Calculated properties

YIr2Si2 (space group I4/mmm), (100) surface, 10.0 Å film; DFT (LDA); average nearest-neighbor distance: 2.475 Å; film thickness t from the outermost nuclear positions: 8.430 Å; minimum nearest-neighbour distance: 2.313 Å
rocksalt ScSb (001), 8.8 Å thin film; DFT-PBE; average nearest-neighbor distance: 2.887 Å; film thickness t from the outermost nuclear positions: 6.100 Å; minimum nearest-neighbour distance: 2.829 Å
L12 Fe3Pt (space group Pm-3m), (111) surface, 4.3 Å film; DFT-PBE; average nearest-neighbor distance: 2.601 Å; film thickness t from the outermost nuclear positions: 2.156 Å; minimum nearest-neighbour distance: 2.588 Å
CrWSi4 (100) (space group Cmmm), 4.5 Å thin film; DFT-PBE (remark: doubtful); average nearest-neighbor distance: 2.443 Å; film thickness t from the outermost nuclear positions: 2.393 Å; minimum nearest-neighbour distance: 2.420 Å
Ga2NP (100) (space group Pmn21), 5.2 Å thin film; DFT-PBEsol; average nearest-neighbor distance: 1.997 Å; film thickness t from the outermost nuclear positions: 4.283 Å; minimum nearest-neighbour distance: 1.853 Å
BiTeCl (space group P63mc), free-standing 2D crystal, N = 2 layers; PBE+D3(BJ); average nearest-neighbor distance: 2.967 Å; thickness between the outermost atoms: 9.704 Å; mean layer spacing: 6.298 Å
TaTe2 (space group R-3m), sheet, 3 layers; PBE+D3(BJ); average nearest-neighbor distance: 2.789 Å; thickness between the outermost atoms: 17.40 Å; mean layer spacing: 6.848 Å
Pb3MgO4 (space group I4mm), free-standing 2D crystal, N = 2 layers; rev-vdW-DF2; average nearest-neighbor distance: 2.131 Å; thickness between the outermost atoms: 7.309 Å; mean layer spacing: 4.934 Å